1. Br⁺ fragment ion production via e⁻ + VO2Br → VO2 + Br⁺ + 2e⁻ in the gas phase: B2GP-PLYP-D3(BJ)//ωB97X-D3(BJ) (remark: not checked against measurements) thermochemical threshold energy at 0 K 15.91 eV